Computed values

Q: What does DFT-HSE06 give for polar orthorhombic HfO2 (space group Pca2_1) with 6.25% of the cations replaced by Sc and 3.12% of the anions replaced by F (no applied stress, random alloy modelled by one Hf30Sc2O62F2 SQS, single-domain, axis convention: 1 the longest axis, 3 parallel to P on the fluorite-referenced branch) (remark: not checked against measurements)?
A: The piezoelectric charge constant d33 is -1.5 pm/V, the piezoelectric charge constant d31 is -4.0 pm/V, the piezoelectric charge constant d32 is -1.6 pm/V, the piezoelectric charge constant d15 is -3.7 pm/V, the piezoelectric charge constant d24 is 4.9 pm/V and the effective piezoelectric coefficient d33,f of a clamped film along c is -2.98 pm/V.

Q: What does harmonic transition-state theory on optB88-vdW//rev-vdW-DF2 give for dissociation of adsorbed SiH3F into SiH2F* and H* on Si-terminated Mo3Si(110) (remark: the same calculation in rev-vdW-DF2 missed its lab check on barriers; no saddle was found on the path)?
A: The base-10 logarithm of the forward reaction rate constant in s⁻¹ at 200 °C is 9.6, the base-10 logarithm of the forward reaction rate constant in s⁻¹ at 300 °C is 10.3, the base-10 logarithm of the forward reaction rate constant in s⁻¹ at 400 °C is 10.8 and the base-10 logarithm of the reactive sticking coefficient at 300 °C is 0.0.